First-principles data

HfTaC₂ [R-3m] | DFT (r2SCAN) | logarithmic mean energy of the phonons that couple in r2SCAN: 27.9 meV | London penetration depth without defects in r2SCAN: 38 nm | coherence length without defects in r2SCAN: 200 nm | spread of the superconducting gap over the Fermi surface in r2SCAN: 31 % | product of λ and the phonons' mean square energy in r2SCAN: 1215 meV²
La₄Ni₃Sn₄ [R3] | DFT (r2SCAN) | logarithmic mean energy of the phonons that couple in r2SCAN: 6.8 meV | London penetration depth without defects in r2SCAN: 144 nm | coherence length without defects in r2SCAN: 38 nm | spread of the superconducting gap over the Fermi surface in r2SCAN: 20 % | product of λ and the phonons' mean square energy in r2SCAN: 84 meV²
TiNb₂C₂ [C2/c] | DFT (r2SCAN) | logarithmic mean energy of the phonons that couple in r2SCAN: 19.7 meV | London penetration depth without defects in r2SCAN: 70 nm | coherence length without defects in r2SCAN: 46 nm | spread of the superconducting gap over the Fermi surface in r2SCAN: 52 % | product of λ and the phonons' mean square energy in r2SCAN: 788 meV²
NbO [Pm-3m] | DFT (r2SCAN) | logarithmic mean energy of the phonons that couple in r2SCAN: 24.8 meV | London penetration depth without defects in r2SCAN: 45 nm | coherence length without defects in r2SCAN: 242 nm | spread of the superconducting gap over the Fermi surface in r2SCAN: 103 % | product of λ and the phonons' mean square energy in r2SCAN: 476 meV²
YCoGa₃Ge [I4mm] | DFT (r2SCAN) | logarithmic mean energy of the phonons that couple in r2SCAN: 13.4 meV | product of λ and the phonons' mean square energy in r2SCAN: 94 meV²